Calculated properties

Within HSE06, K<sub>4</sub>O<sub>2</sub>Br<sub>3</sub> (C2/c) is found to have a computed band gap of 2.81 eV.

Tl3PrY2Te6 (C2/m) was studied in HSE06 (remark: 4f levels left out), where its computed band gap equals 0.98 eV.